First-principles data

Compound & Space group & Method & Atomic volume [Å3/atom] \\
\hline
Cu$_4$Ge$_4$Sr$_3$ & Immm & DFT-r2SCAN & 20 \\
CuTaF6 & P42/mcm & r2SCAN+rVV10 & 12 \\
La2RhCu & P21/m & DFT-r2SCAN & 24 \\
AlLa$_2$Ni$_4$Si$_3$ & P$\bar{4}$m2 & DFT-r2SCAN & 16 \\